- Au1 Ca2 Co4 Cu5 Ge4 O24 (space group Fddd, No. 70): DFT-r2SCAN net spin moment 0.1 μB/atom
- Cr1 Mo1 Si1 (space group Pnma, No. 62): DFT-r2SCAN net spin moment 0.0 μB/atom
- Fe1 H2 Mn1 (space group P4/mmm, No. 123): DFT-PBEsol (remark: the magnetic order is undecided) net spin moment 0.0 μB/atom
- O7 W1 Zr2 (space group C2, No. 5): r²SCAN+rVV10 net spin moment 0.0 μB/atom
- Cu4Nb3WO12 (space group Cm): DFT-r2SCAN (remark: the magnetic order is undecided) net spin moment 0.1 μB/atom
- Ag1 Au5 Se3 (space group C2/c, No. 15): r²SCAN+rVV10 net spin moment 0.0 μB/atom
- Sn2RuSe6 (space group C2/m): r²SCAN+rVV10 net spin moment 0.0 μB/atom
- O10 Si1 V4 (space group P42/m, No. 84): r²SCAN+U net spin moment 0.0 μB/atom
- Mo1 O6 Sc2 (space group Pbca, No. 61): DFT-r2SCAN net spin moment 0.0 μB/atom
- Cu2 O3 (space group P2/c, No. 13): r²SCAN+U net spin moment 0.0 μB/atom
- Bi2Fe4O9 (space group Pbam): r²SCAN+U net spin moment 0.0 μB/atom
- Tl4SnS3 (space group P21/c): r²SCAN+rVV10 net spin moment 0.0 μB/atom